Task: estimate the r2SCAN result for EuIr₃B₂ in #191.
Answer: ΔEf -0.6 eV atom⁻¹

Task: estimate the r2SCAN result for VCrAs₂ in #123.
Answer: ΔEf -0.4 eV atom⁻¹

Q: What does r2SCAN give for Ba2BiAcO6 in C2/m?
A: The ΔEf is -2.6 eV atom⁻¹.

Task: estimate the r²SCAN+D4 result for PCl₆ in #2.
Answer: ΔEf -0.7 eV atom⁻¹